{"formula": "the aqueous cleavage of the Si-O bond of Si(OH)F2-OH by water", "case": "3 further explicit waters, in pure water, associative path", "xc": "ωB97M-V/C-PCM//B3LYP-D4", "remark": "this method missed its lab check; the change with temperature is unreliable; a lower path may exist", "log10 of the per-bond transition state theory rate in s⁻¹ at 80 °C in pure H2O": 0.4, "log10 of the per-bond transition state theory rate in s⁻¹ at 160 °C in pure H2O": 1.1}
{"formula": "alpha-quartz SiO₂", "case": "Ag_{Si} center", "xc": "hybrid DFT (HSE06)", "distance between Ag and its nearest neighbor O in the +2 charge state [angstrom]": 2.00, "off-centre displacement of the Ag atom at charge +2 [angstrom]": 1.80, "distance between Ag and its nearest neighbor O in the 0 charge state [angstrom]": 1.89, "off-centre displacement of the Ag atom at charge 0 [angstrom]": 0.58, "distance between Ag and its nearest neighbor O in the -1 charge state [angstrom]": 1.89, "off-centre displacement of the Ag atom at charge -1 [angstrom]": 0.63}
{"formula": "InGaZnO₄", "sg": "P2/m", "case": "Si_{Ga}–Oᵢ center, Ga and Zn ordered in rows, charge +1, on the O site with 1 Ga at 1.94 Å and 3 In at 2.21 to 2.23 Å, atom: Si with 5 O at 1.70 to 1.81 Å, part of the defect", "xc": "HSE06 ΔSCF on r²SCAN geometries", "remark": "such values missed their lab check; the frozen core may make Si's shifts 10 to 20% too large", "Si 2p core-level shift with respect to Si_Ga in the +1 charge state [eV]": 0.25}
{"formula": "amorphous multicomponent oxide with In, Ga and Zn cations in a mole ratio of 4:2:3", "case": "In atom (bonded to 4 O; to 5 O without the defect; 2.28 Å from the defect) at an O vacancy holding one H (charge -1; as H on metal; the missing O was bonded to 2 In and 2 Ga; nearest metals In at 1.5 Å, Zn at 1.7 Å, In at 2.3 Å, Ga at 2.8 Å and Ga at 3.7 Å)", "xc": "DFT (r2SCAN)", "remark": "such values missed their lab check, which had only other elements; a learned potential made the glass; metals trap two of the electrons, and in HSE06 such forms are almost never as stable as charge +1", "C_Q(¹¹⁵In) [MHz]": -210, "electric field gradient asymmetry parameter": 0.52}
{"formula": "the gas-phase addition MoO2Cl2 + CH3OH → MoO(CH3O)(OH)Cl2", "xc": "ωB97X-D3(BJ)", "ΔS_rxn at 298 K and 1 bar [J/(mol K)]": -163.1, "ZPE correction to ΔH_rxn [kJ/mol]": 3.8}
{"formula": "NiAl", "sg": "Pm-3m", "case": "randomly placed interstitial N atoms, 6.1 per 100 lattice sites", "xc": "DFT (PBEsol)", "typical d_NN(N–N) [angstrom]": 3.15, "typical nearest-neighbor distance from N to Al [angstrom]": 1.92, "typical nearest-neighbor distance from N to Ni [angstrom]": 1.88, "typical d_NN(Al–Al) [angstrom]": 2.79, "typical nearest-neighbor distance from Al to Ni [angstrom]": 2.41, "typical d_NN(Ni–Ni) [angstrom]": 2.74}
{"formula": "single Ir atom adsorbed on W(100)", "xc": "DFT (PBEsol)", "remark": "the same calculation in r2SCAN+rVV10 missed its lab check on barriers", "activation energy for adatom hopping along the easiest direction [eV]": 1.551, "second-lowest directional hopping barrier for surface diffusion [eV]": 1.637, "E_exch, barrier for swapping with a top-layer atom [eV]": 1.480}
{"formula": "bare Rh(111)", "case": "C atom (in CH3; bonded to 3 H, and to 3 Rh of the surface; one of 2 alike) of reacted InMe3 (split into CH3In (on Rh) and 2 × CH3 (on Rh)), coverage 1.01 per nm²", "xc": "r²SCAN ΔSCF on r²SCAN+rVV10 geometries", "remark": "its lab check passed, but had no case like this; other products may be lower", "E_B(C 1s) (E_F = 0, calibrated to one experimental line) [eV]": 284.09}
{"formula": "gas-phase reaction AlH(CH3)2 → Al(CH3)2 + H", "xc": "a collision-limit estimate on ωB97M-V//PBE0-D3(BJ) with Lindemann falloff", "remark": "not checked against measurements", "log10 of the upper limit to the rate constant in s⁻¹ at 300 °C in 100 Pa of N₂": -16.8}
{"formula": "surface reaction SiClN(CH₃)₂* → N(CH₃)₂* + SiCl* on the Si termination of TiSi(210) indexed with b < c < a", "xc": "harmonic transition-state theory on RPBE//rev-vdW-DF2", "remark": "the saddle has no imaginary mode on a rigid slab", "log10(k_f/s⁻¹) at 200 °C": 4.5, "log10(k_f/s⁻¹) at 300 °C": 6.2, "log10(k_f/s⁻¹) at 400 °C": 7.3, "log10 of the reverse rate constant in s⁻¹ at 300 °C, per site at unit coverages": 11.8}
{"formula": "ordered Hf₀.₅Zr₀.₅O₂", "sg": "Pc", "case": "V_{O}–V_{Zr} center, chemically ordered alloy, most stable configuration at every charge state", "xc": "hybrid DFT (HSE06)", "remark": "not checked against measurements", "variation in defect formation energy with Fermi level at the top of the valence band, charge state -2, isotropic volume change of -1.5% [meV]": 112, "variation in defect formation energy with Fermi level at the top of the valence band, charge state -2, isotropic volume change of +1.5% [meV]": -122, "ΔE_form (-2% biaxial strain, (001) plane, q = -2, E_F at VBM) [meV]": -119, "ΔE_form (+2% biaxial strain, (001) plane, q = -2, E_F at VBM) [meV]": -78, "ΔE^f (q = -2, E_F = E_v, σ ∥ [100], ε = -1%) [meV]": -35, "ΔE^f (q = -2, E_F = E_v, σ ∥ [100], ε = +1%) [meV]": 19}
{"formula": "CH₂-bridged OSG (SiCOH) with CH₂ at 25% of the bridging sites (modeled as Si₃₂C₁₆O₄₈H₃₂)", "case": "reaction Si-C + HCl → Si-Cl + H-C of one molecule with one Si-C bond, 1.87 Å bond selected for a low-energy activated complex, first shell of 2 O and 2 C for the attacked Si, 2 H and 2 Si for the leaving C, Si–C–neighbor angles 108°, 108°, 120°", "xc": "r²SCAN+rVV10", "remark": "the glass is a bond-switching model", "zero-point energy correction to the pre-reaction complex energy (relative to the free gas and the empty glass) [eV]": 0.06, "ZPE(TS) − ZPE(free gas) − ZPE(empty glass) [eV]": 0.09, "ΔE_ZPE for the reaction (starting from the free gas and the empty glass) [eV]": 0.18}
{"formula": "C", "sg": "Fd-3m", "case": "Cl on C's site, in its lowest form at each charge", "xc": "DFT (r2SCAN)", "remark": "the spin is unsure", "V_rel (q = +1, E_F = VBM) [Å^3]": 11.4, "defect relaxation volume in charge state +1 at E_F = E_CBM [Å^3]": 12.3, "(dE_f/dε_∥)_min over orientations, (001) biaxial strain, tension positive, q = +1, E_F = E_VBM [meV/%]": -604, "biaxial strain coefficient of the defect formation energy ((001) plane, tensile positive), highest value over all orientations, charge state +1, Fermi energy at the valence-band edge [meV/%]": -515, "strain derivative of the defect formation energy for uniaxial stress along [110] (tensile strain positive), charge state +1, E_F at the VBM, minimum over defect orientations [meV/%]": -331, "upper limit over orientations of the formation energy vs. tensile strain slope, uniaxial stress along [110], charge +1, Fermi energy at the valence band edge [meV/%]": -177}
{"formula": "gas-phase dissociative electron attachment e⁻ + SeH(NMe2) → Se(NMe2) + H⁻", "xc": "r²SCAN-D4//ωB97X-D3(BJ)", "remark": "not checked against measurements", "minimum energy thermochemically required for the reaction at 0 K [eV]": 1.93}
{"formula": "amorphous gallium zinc oxide with an atomic Ga:Zn ratio of 2:1", "case": "O atom (neighbours Ga at 1.82 Å (which has 4 O), Ga at 1.90 Å (3 O), Ga at 1.90 Å (4 O); 2.93 Å from the defect) at an O vacancy holding one H (charge 0; as H on metal; the missing O was bonded to 3 Ga; nearest metals Ga at 1.6 Å, Ga at 1.9 Å, Ga at 2.1 Å, Ga at 3.6 Å and Ga at 3.6 Å)", "xc": "HSE06 on r²SCAN geometries", "remark": "not checked against measurements; a learned potential made the glass; this form is never the stable one in HSE06", "isotropic hyperfine interaction constant of the ¹⁷O nucleus [MHz]": -92.0, "smallest-magnitude ¹⁷O A-tensor principal component [MHz]": -76.0, "intermediate-magnitude ¹⁷O A-tensor principal component [MHz]": -76.0, "¹⁷O HFC tensor principal value of greatest magnitude [MHz]": -123}
{"formula": "bare Ru(0001)", "case": "tricarbonyl(trimethylenemethane)ruthenium adsorbed on a full inhibitor layer of trimethoxy(propyl)silane (bound by Si(nPr)(OMe)3 → SiC6H15O3* + ½ H2; 1.9 per nm²), less one molecule per cell,, 1.57 nm² cell", "xc": "transition-state theory on optB88-vdW//r²SCAN+rVV10", "remark": "not checked against measurements; with estimated vibrations", "Arrhenius activation energy for molecular desorption (250 °C) [eV]": 0.94, "log10[k_des,mol (s⁻¹)] at 150 °C": 7.0, "log10[k_des,mol (s⁻¹)] at 250 °C": 9.2, "log10[k_des,mol (s⁻¹)] at 350 °C": 10.6}
{"formula": "gaseous NbCl3(SMe)", "case": "name: trichloro(methanethiolato)niobium", "xc": "ωB97M-V//ωB97X-D3(BJ)", "remark": "not checked against measurements", "ionization energy (adiabatic) [eV]": 7.61}
{"formula": "the aqueous cleavage of the Si-N bond of SiF3-N(SiH3)2 (a cluster model of silicon nitride) by water (helped by HF)", "case": "3 further explicit waters, etchant at 1 mol/L, associative path", "xc": "LC-ωPBE-D3(BJ)/SMD//B3LYP-D4", "remark": "this method missed its lab check; a structure keeps a stray imaginary mode", "Gibbs energy ΔG at 25 °C of the third intermediate (an adduct) referenced to infinitely separated reactants [kJ/mol]": -29.4}
{"formula": "gas-phase dissociative ionization e⁻ + ZnMe2 → ZnMe + CH3⁺ + 2 e⁻", "xc": "PBE0-D3(BJ)//ωB97X-D3(BJ)", "remark": "not checked against measurements", "minimum energy thermochemically required for the reaction at 0 K [eV]": 13.04}
{"formula": "amorphous multicomponent oxide with In, Ga and Zn cations in a mole ratio of 2:1:2", "case": "O atom (bonded to 1 In and 3 Zn; 3.22 Å from the defect) at an O vacancy (charge 0; the missing O was bonded to 2 In and 2 Zn; nearest metals Zn at 1.6 Å, Zn at 1.7 Å, In at 1.9 Å, In at 2.6 Å and Ga at 3.4 Å)", "xc": "LAK on r²SCAN geometries", "remark": "such values missed their lab check; a learned potential made the glass", "NQCC C_Q for ¹⁷O [MHz]": 1.48}
{"formula": "SiHF₃ on Si-terminated h-MoSi₂(101̄1)", "xc": "rev-vdW-DF2", "remark": "this method missed its lab check on binding energies", "harmonic Gibbs free energy of adsorption at 10 Pa and 200 °C [eV]": 0.86, "harmonic Gibbs free energy of adsorption at 10 Pa and 300 °C [eV]": 1.07, "harmonic Gibbs free energy of adsorption at 10 Pa and 400 °C [eV]": 1.28}
{"formula": "Mo at the Σ5 (310)[001] symmetric tilt grain boundary in fcc Ir", "case": "substituting for Ir, 1.07 solute atoms per nm²", "xc": "PBEsol + SOC + Landauer transport", "remark": "the same calculation in r2SCAN missed its lab check on pure metals' clean boundaries; may not be converged", "solute contribution to the specific grain boundary resistance [fΩ m²]": 0.036, "areal resistance [fΩ m²]": 0.862, "average electron reflection coefficient [%]": 62.7, "Landauer G/A [×10¹⁵ S/m²]": 0.7276}
{"formula": "an adatom of Sb on free-standing monolayer 1T-HfSe2", "xc": "r²SCAN+rVV10 + SOC", "remark": "depends on the cell's size; such values missed their lab check", "(0/−) level relative to the valence band maximum [eV]": 0.93, "(0/−) level's depth below the conduction band minimum [eV]": -0.14, "Fermi-level position of the 0/-1 charge-state transition, with the vacuum level as zero [eV]": -4.79}
{"formula": "gaseous HfCl3I", "case": "name: trichloroiodohafnium", "xc": "PBE0-D3(BJ)//ωB97X-D3(BJ)", "remark": "not checked against measurements", "vertical IP [eV]": 10.12, "ionization energy (adiabatic) [eV]": 9.83, "AEA [eV]": 1.26}